Calculated properties

DFT-r2SCAN run on Cd4SSe2Te (I-42m), on the lattice of Hg4SSe2Te finished: nearest-neighbor distance averaged over all atoms = 2.634 Å, avg. NN distance at the Cd site (4 neighbors) = 2.694 Å
DFT-r2SCAN run on RuAu₃ (Cmmm, #65), using the RuRh₃ cell parameters finished: nearest-neighbor distance averaged over all atoms = 2.675 Å, avg. NN distance at the Au site (12 neighbors) = 2.683 Å
r2SCAN+D3(BJ) run on 3R-MoSe₂, -2.4% uniaxial deformation along [0001], cell otherwise fixed finished: nearest-neighbor distance averaged over all atoms = 2.523 Å, d_min(Se–first shell) = 2.523 Å, maximum distance from Se to its first-shell neighbors = 2.524 Å
DFT-r2SCAN run on BaSi₄O₉ (C2, #5), using the PbSi₄O₉ cell parameters finished: nearest-neighbor distance averaged over all atoms = 1.701 Å, avg. NN distance at the Ba site (7 neighbors) = 2.659 Å